Calculated properties

m-HfO2, La(Hf), charge +1, spin 1, about C1 symmetry, nucleus: Hf with 7 O at 2.04 to 2.18 Å, 2.04 Å from the atom with the most spin by HSE06 hybrid DFT (remark: a lower, rearranged state exists; the isotropic part lacks core polarization) → A_iso(¹⁷⁷Hf) -12.9 MHz, ¹⁷⁷Hf dipolar HFC A_dip (A∥ = A_iso + 2A_dip) 0.38 MHz